DFT results

w-AlN, point defect Ni(Al), charge -2, spin 1/2, about Cs symmetry, nucleus: Al with 4 N at 1.82 to 1.93 Å, 3.05 Å from the atom with the most spin by PBEsol on HSE06 geometries => aluminum-27 nuclear quadrupole coupling eQV_zz/h -7.19 MHz, N↑ − N↓ in the atom's Voronoi cell 0.001 electrons
alpha-Al2O3 in R-3c, nearest-neighbor Zn(Al)–C(Al) pair, charge +3, spin 3/2, about C3 symmetry, nucleus: Al with 6 O at 1.81 to 1.98 Å, 1.94 Å from the atom with the most spin, mean of 3 alike by hybrid DFT (HSE06) (remark: a state with opposed spins is lower; the ground state is unsure) => aluminum-27 nuclear quadrupole coupling eQV_zz/h 7.40 MHz, asymmetry parameter of the electric-field-gradient (EFG) tensor 0.45, N↑ − N↓ in the atom's Voronoi cell -0.005 electrons, s-projected spin magnetization within the atom's PAW sphere -0.002 electrons, p-projected spin magnetization within the atom's PAW sphere -0.003 electrons, atomic d spin population ρ_d (PAW sphere) -0.001 electrons